Task: estimate the transition-state theory on rev-vdW-DF2//r2SCAN+rVV10 (no better than guessing on published processes) result for the initial uptake of MoO2Cl2 after the inhibitor (dimethylamino)trimethylsilane (100 Pa; a full layer wherever it stays) on bare Mo(110) versus amorphous TiO2 with 4.1 OH per nm² (precursor at 10 Pa) (remark: this method missed its lab check on sticking probabilities; first steps on ideal surfaces, not a film's selectivity; one patch of a glass that a learned potential made; the limits are for a further step that takes 1 s or no time; this approach missed its lab check on selectivity; uptake on Mo(110) may be too high; uptake on TiO2 may be too low).
Answer: lower bound on log10(r_uptake on Mo(110) / r_uptake on TiO₂) at 400 °C 12.5, lower bound on log10(r_uptake on Mo(110) / r_uptake on TiO₂) at 550 °C 11.0, log10(uptake rate on Mo(110) / uptake rate on TiO₂) at 400 °C, upper limit 15.5 and log10(uptake rate on Mo(110) / uptake rate on TiO₂) at 550 °C, upper limit 15.9